Calculated properties

When SrBe(CN2)2 (I-42d) is calculated with G₀W₀@r2SCAN, before the exciton, the calculated G0W0 band gap without excitonic effects is 6.88 eV.
When Cu<sub>4</sub>K<sub>5</sub>O<sub>9</sub> (Immm, no. 71) is calculated with r²SCAN, the mass per unit volume is 3.08 g cm⁻³, the energy above the convex hull of competing phases is 82 meV/atom and the crystal binding energy relative to isolated atoms is 3.60 eV atom⁻¹.
When HgMn (Pnma, no. 62) is calculated with PBE, the net magnetic moment μ is 0.00 Bohr magnetons per atom.
We ran r²SCAN on ThPd<sub>4</sub>Cu<sub>2</sub>O<sub>8</sub> (I4/mmm, no. 139) (remark: the magnetic order is undecided) and found that its maximum on-site magnetic moment is 0.57 μ_B, its saturation magnetisation μ_0M_s is 0.11 T and its magnetic energy difference ΔE = E<sub>other</sub> − E<sub>FM</sub> (lowest-energy other order) is 0.0 meV per magnetic atom.
We ran r²SCAN on α-TeO<sub>2</sub> and found that its shear modulus G is 20 GPa and its Young's modulus of elasticity is 52 GPa. As measured, TeO2 (P41212) has a shear modulus of 18.99 GPa (tetragonal, 298 K, Hill average from single-crystal constants, ultrasonic pulse) and a Young's modulus of 45 GPa.
We ran r²SCAN on nepheline (AlNaSiO<sub>4</sub>) and found that its calculated band gap is 5.21 eV.
We ran r2SCAN+rVV10 on AgSbF<sub>6</sub> (R-3, no. 148) and found that its mass per unit volume is 5.56 g cm⁻³, its energy above the convex hull of competing phases is 8 meV/atom and its crystal binding energy relative to isolated atoms is 3.65 eV atom⁻¹. Experimentally, AgSbF6 (KSbF6 type, cubic, Ia-3) has a density of 4.75 g/cm³ (pycnometry).
When HBr<sub>2</sub> (C2/m, no. 12) is calculated with r2SCAN+rVV10, the atomic volume is 24.7 Å³ per atom.